rutile-type SiO₂; GGA-PBE; energy per atom referenced to the P41212 structure 47.98 meV per atom